Calculated properties

MoOCl4 adsorbed on a full inhibitor layer of butylphosphonic acid (bound by BuPO3H2 + OH* → PC4H10O3* + H2O; 3.4 per nm²), less one molecule per cell, on amorphous SiO2 with 4.1×10¹⁴ OH/cm² (lateral cell area: 1.45 nm²) was studied in r2SCAN+rVV10 (remark: not checked against measurements; one patch of a glass that a learned potential made; the slab has a lower form), where its molecular adsorption energy (negative if bound) equals -1.31 eV.